DFT results

Crystal	Space group	Case	Method	Remark	Result
2H-MoTe2 (P63/mmc) with Re on 4.17% of the Mo sites (5.4×10²⁰ cm⁻³)	-	bulk layered crystal, periodic array of neutral dopants, at the undoped r2SCAN+rVV10 lattice, site symmetry mm2, no spin-orbit coupling	TASK on r²SCAN+rVV10 geometries	not checked against measurements; another form is close in energy, and other methods may prefer it	shift of the valence band edge on doping (aligned at the host's cores) -0.024 eV; spectral weight kept by the valence band edge 97 %; share of the valence band edge on Re 3.9 %; spin splitting of the valence band edge (minority minus majority) 0.036 eV; shift of the conduction band edge on doping (aligned at the host's cores) -0.028 eV; spectral weight kept by the conduction band edge 82 %
reaction [Zn(H<sub>2</sub>O)<sub>6</sub>]²⁺ + C<sub>6</sub>H<sub>4</sub>N<sub>3</sub>⁻ ⇌ [Zn(C<sub>6</sub>H<sub>4</sub>N<sub>3</sub>)(H<sub>2</sub>O)<sub>5</sub>]⁺ + H<sub>2</sub>O in aqueous solution	-	ligand, in any protonation state: benzotriazole	ωB97M-V/SMD//B3LYP-D4 with no outer waters	this method missed its lab check; the method's mean absolute error on like measurements is 8.1 log units	log10 of the binding constant at 25 °C 6.4; standard Gibbs energy of reaction at 25 °C -36.6 kJ/mol
RuSi	No. 221	substrate-free layer, 0.82 nm thick, parallel to the (110) plane, 4-layer slab at 300 K, current in the [001] direction	r2SCAN	not checked against measurements	ballistic conductance per width 8.66 G₀/nm; ballistic conductance per cross-sectional area 0.814 ×10¹⁵ S/m²; ratio to the bulk's ballistic conductance per area 1.88; ratio to the bulk's conductivity (at the same constant relaxation time) 1.17
β-Si3N4(0001) with 6.0 NH2 and 6.0 NH per nm²	-	C atom (in C2H5Zn; bonded to 2 H, C and Zn) of the adsorbed product of the step N-H* + ZnEt2 → N-ZnEt* + C2H6, coverage 0.67 per nm²	PBEsol ΔSCF on r²SCAN+rVV10 geometries	not checked against measurements; the product may have lower forms	core-level C 1s binding-energy shift (relative to C bonded to 2 H, C and Zn in gaseous ZnEt2) -2.02 eV
dicobalt hexacarbonyl tert-butylacetylene adsorbed on bare Ru(0001)	-	coverage 0.63 per nm², intact	vdW-DF2	partly dissociated, with a bond stretched by over 18%	shortest bond from adsorbate C to surface Ru 2.15 Å
polar orthorhombic Hf<sub>0.5</sub>Zr<sub>0.5</sub>O<sub>2</sub> (space group 29) with cation-site Mg at 6.25% and compensating O vacancies on 3.12% of the O sublattice	-	(001)-oriented film at +2% biaxial strain, single Hf<sub>15</sub>Zr<sub>15</sub>Mg<sub>2</sub>O<sub>62</sub> special quasirandom structure	r²SCAN+rVV10	-	mean Bader charge of Mg 1.77 e; mean Bader charge of Hf 2.73 e; mean Bader charge of Zr 2.69 e; mean Bader charge of O -1.37 e
amorphous InGaZnO4 of low density (4.75 g/cm³)	-	In atom (bonded to 4 O at 2.06 to 2.12 Å), defect-free, quenched sample 8	HSE06 on r²SCAN geometries	such values missed their lab check, which had only other elements; a learned potential made the glass	quadrupole coupling C_Q of ¹¹⁵In -221 MHz
Zn-Si co-doped wurtzite AlN with 8.33% Zn and 8.33% Si on the cation sites	-	(0001) film, in-plane biaxial strain +2%, a single quasi-random Al<sub>40</sub>Zn<sub>4</sub>Si<sub>4</sub>N<sub>48</sub> configuration, best (lowest) unconstrained path found for reversing P in 48 f.u.	PBEsol	not checked against measurements	switching barrier 79.4 meV per formula unit
the gas-phase reaction WO(OMe)4 → WO(OMe)3 + OMe	-	-	PBE0-D3(BJ)	not checked against measurements	bond dissociation enthalpy at 298 K 350.9 kJ/mol; reaction entropy at 298 K and 1 bar 191 J/(mol K)
attack by OH⁻(aq) on the SiON model cluster Si(NH<sub>2</sub>)<sub>3</sub>-OSiH<sub>3</sub> with rupture of the Si–O bond	-	3 additional explicit H₂O, etchant at 1 mol L⁻¹, associative reaction path	DLPNO-CCSD(T)/CBS//B3LYP-D4 plus ωB97M-V/SMD solvation	this method missed its lab check; the change with temperature is unreliable	log10 of the Eyring rate per bond in s⁻¹ (80 °C, 1 mol/L of etchant) 0.4
Zn-Ti co-doped wurtzite AlN with 8.33% Zn and 8.33% Ti on the cation sites	-	(0001) thin film under +1% biaxial strain, one quasirandom Al<sub>40</sub>Zn<sub>4</sub>Ti<sub>4</sub>N<sub>48</sub> supercell, monodomain state	LDA	the same calculation in r2SCAN+rVV10 missed its lab check	piezoelectric constant d33,f of a clamped film (along its normal) 7.62 pm/V
CaZn2Al2	I4/mmm	-	r²SCAN + Boltzmann transport	this method missed its lab check	phonon-limited resistivity at 373 K (along a) 10.1 μΩ cm; phonon-limited resistivity at 373 K (along c) 13.7 μΩ cm; phonon-limited resistivity at 373 K (averaged over directions) 11.1 μΩ cm
monoclinic HfO<sub>2</sub>	-	titanium in an interstitial position, spin-polarized, total moment 1 μB at charge state +1 and 0 μB at charge state 0	HISS	the spin is unsure; the host also self-traps holes; such values missed their lab check	vertical emission energy if radiative (hole capture at charge 0) 4.90 eV
gaseous NiH(dmap)⁻	-	doublet, anion of: (1-dimethylamino-2-propoxo)hydridonickel	ωB97X-D3(BJ)	-	zero-point energy 4.802 eV
vanadium on Mo's site beside a vacancy of S in free-standing monolayer 2H-MoS2	-	-	rev-vdW-DF2	such values missed their lab check	transition level above valence band (+1/0) -0.23 eV; transition level below conduction band (+1/0) 1.96 eV; transition level relative to the vacuum level (+1/0) -6.39 eV; transition level above valence band (0/-1) 0.69 eV; transition level below conduction band (0/-1) 1.04 eV; transition level relative to the vacuum level (0/-1) -5.47 eV
F-transfer step from adsorbed PF<sub>2</sub> to the Co(0001) surface, PF<sub>2</sub>* → PF* + F*	-	-	r²SCAN+rVV10//rev-vdW-DF2	the same calculation in rev-vdW-DF2 missed its lab check	activation barrier from the adsorbed reactant 1.02 eV
bare Cu(111)	-	inhibitor layer of tris(dimethylamino)(methyl)silane (bound by SiMe(NMe2)3 → SiC7H20N3* + ½ H2), 1.48 nm² cell	rev-vdW-DF2//r²SCAN+rVV10	r2SCAN+rVV10 missed its lab check on layers' densities and losses; the full layer is unfavourable at 200 °C and 100 Pa; this layer may not form	reaction energy per added molecule (from 1.3 to 2 per nm²) 0.10 eV; reaction energy per added molecule (from 2 to 2.7 per nm²) 0.63 eV
single gas-phase pair of neutral Mn and Tl atoms	-	putative electronic ground state	scalar-relativistic r²SCAN	-	energy of the next electron configuration found above the lowest (1 Å apart) 0.21 eV; energy of the next electron configuration found above the lowest (1.1 Å apart) 0.04 eV; energy of the next electron configuration found above the lowest (1.2 Å apart) 0.27 eV; energy of the next electron configuration found above the lowest (1.3 Å apart) 0.04 eV; energy of the next electron configuration found above the lowest (1.4 Å apart) 0.31 eV; energy of the next electron configuration found above the lowest (1.5 Å apart) 0.21 eV
an isolated pair of neutral N and Y atoms	-	lowest electronic state found, the interaction energy over the bare nuclei's repulsion	scalar-relativistic r²SCAN	not checked against measurements	screening function (1 Å apart) 0.00963; screening function (1.1 Å apart) 0.00568; screening function (1.2 Å apart) 0.00302; screening function (1.3 Å apart) 0.00120; screening function (1.4 Å apart) -5.13e-05; screening function (1.5 Å apart) -0.000912
perovskite SrHfO<sub>3</sub>:Al,F (1 Al_Hf + 1 F_O per 8 f.u.)	-	most stable configuration found, fully relaxed, P1 symmetry, pseudocubic a ≤ b ≤ c, clamped single-domain values at 0 K	LDA	the same calculation in r2SCAN+rVV10 missed its lab check	lowest principal static permittivity 22.8; middle principal static permittivity 24.9; highest principal static permittivity 34.7
bare Ag(111)	-	ordered monolayer of the phosphonic acid C10H6F17O3P (R-PO(OH)2 → RPO3H* + ½ H2, R = 1H,1H,2H,2H-perfluorodecyl), 2.32 molecules per nm², 1 per cell	r²SCAN+rVV10 on rev-vdW-DF2 geometries	not checked against measurements	reaction energy per molecule (from the uncoated surface and the gas, negative if favourable) -2.07 eV; work function of the uncoated surface 4.53 eV
amorphous In-Ga-Zn oxide (In:Ga:Zn = 2:3:1)	-	In atom (bonded to 5 O and 1 H; to 6 O without the defect; 1.80 Å from the defect) at an O vacancy holding two H (charge 0; as two H on metals; the missing O was bonded to 2 In, 1 Ga and 1 Zn; nearest metals In at 1.8 Å, Ga at 2.1 Å, Zn at 2.4 Å, In at 2.4 Å and In at 3.4 Å)	r2SCAN	such values missed their lab check, which had only other elements; a learned potential made the glass	quadrupole coupling C_Q of ¹¹⁵In 197 MHz; field-gradient asymmetry η 0.69
SiFBrI⁺ + H + 2e⁻ channel in electron ionization of gaseous SiHFBrI	-	-	ωB97M-V//ωB97X-D3(BJ)	not checked against measurements	thermochemical threshold energy at 0 K 11.49 eV
acidic B–N hydrolysis (cluster: B(OH)<sub>2</sub>-NHSiH<sub>3</sub>, model for: SiBN, etchant: aq. H<sub>3</sub>O⁺)	-	3 additional explicit H₂O, etchant at 1 mol L⁻¹, associative reaction path	B3LYP-D4/C-PCM	this method missed its lab check	Gibbs energy rise at 25 °C (between the two points that set ωB97M-V's barrier) 48.7 kJ/mol